PdPtAl (Pnma) was studied in r²SCAN, where its ε2^inter(0.5 eV) equals 52, its ε2^inter(0.75 eV) equals 40, its ε2^inter(1 eV) equals 36, its ε2^inter(1.25 eV) equals 31, its ε2^inter(1.5 eV) equals 25 and its ε2^inter(2 eV) equals 21. Within r²SCAN, Y8SiSe3S4 (R-3m) is found to have an ε2^inter(0.5 eV) of 52, an ε2^inter(0.75 eV) of 37, an ε2^inter(1 eV) of 13, an ε2^inter(1.25 eV) of 6.3, an ε2^inter(1.5 eV) of 4.6 and an ε2^inter(2 eV) of 3.5. La3Al4Ge2 (C2/m, No. 12) was studied in r²SCAN, where its ε2^inter(0.5 eV) equals 14, its ε2^inter(0.75 eV) equals 20, its ε2^inter(1 eV) equals 27, its ε2^inter(1.25 eV) equals 31, its ε2^inter(1.5 eV) equals 30 and its ε2^inter(2 eV) equals 16. Within r²SCAN, Ca2PdAu3Ga4 (P-4m2) is found to have an ε2^inter(3 eV) of 5.2 and an ε2^inter(5 eV) of 6.0. Within r2SCAN+rVV10, Sn3TeSe8 (R-3m) is found to have an ε2^inter(3 eV) of 15 and an ε2^inter(5 eV) of 9.9. ScAu2Si (Cmcm, No. 63) was studied in r²SCAN, where its ε2^inter(3 eV) equals 17 and its ε2^inter(5 eV) equals 9.1. Pt6Ga8Ge (R-3, No. 148) was studied in r²SCAN, where its ε2^inter(0.5 eV) equals 36, its ε2^inter(0.75 eV) equals 33, its ε2^inter(1 eV) equals 26, its ε2^inter(1.25 eV) equals 24, its ε2^inter(1.5 eV) equals 24 and its ε2^inter(2 eV) equals 25. Within r²SCAN, Nb2CuIn (P4/mmm, No. 123) is found to have an ε2^inter(3 eV) of 17 and an ε2^inter(5 eV) of 9.5. Within r²SCAN, LaMgNi2Ge2 (P-3m1) is found to have an ε2^inter(0.5 eV) of 63, an ε2^inter(0.75 eV) of 25, an ε2^inter(1 eV) of 16, an ε2^inter(1.25 eV) of 18, an ε2^inter(1.5 eV) of 13 and an ε2^inter(2 eV) of 9.8. Within r²SCAN, W2MoCoB3 (Cmcm, No. 63) is found to have an ε2^inter(0.5 eV) of 86, an ε2^inter(0.75 eV) of 59, an ε2^inter(1 eV) of 49, an ε2^inter(1.25 eV) of 37, an ε2^inter(1.5 eV) of 34 and an ε2^inter(2 eV) of 28. Ti2PdCuGa2 (P-6m2, No. 187) was studied in r²SCAN, where its ε2^inter(3 eV) equals 11 and its ε2^inter(5 eV) equals 13. Within r²SCAN, Y2Rh3IrGa4 (P-4m2, No. 115) is found to have an ε2^inter(0.5 eV) of 63, an ε2^inter(0.75 eV) of 43, an ε2^inter(1 eV) of 39, an ε2^inter(1.25 eV) of 29, an ε2^inter(1.5 eV) of 27 and an ε2^inter(2 eV) of 16.